First-principles data

RhPdCuAl (space group F4̄3m), neutral rhodium on the palladium site, 32-atom cell, from the pure elements; optB86b-vdW (remark: doubtful: it includes the strain energy of another functional's geometry); formation energy E_f: 0.35 eV
SnSi₅C₂Ge₄ (space group P1), neutral vacant germanium site (site 2 of 4), 24-atom cell, from the pure elements; hybrid DFT (HSE06) (remark: doubtful: it includes the strain energy of another functional's geometry); formation energy E_f: -0.85 eV